Computed values

Ba3TiS5 (I4/mcm), (101) surface, ending in half a plane of S over Ba, from the bulk band edges / HSE06 / electron affinity (EA): 3.34 eV
Ca2ZrS4 (Pbam), (100) surface, ending in S over S and Ca, from the bulk band edges / r²SCAN / electron affinity (EA): 4.13 eV
Y₄Zr₃O₁₂ (01-1) surface (P-1, triclinic), O termination above O, O, O and O, from the bulk band edges / r²SCAN / electron affinity (EA): 1.72 eV
cadmium germanium phosphide chalcopyrite (101) surface, half a layer of P termination above Cd, from the bulk band edges / r²SCAN / electron affinity (EA): 3.60 eV; vs experiment: CdGeP2 (chalcopyrite, I-42d): electron affinity = 3.98 eV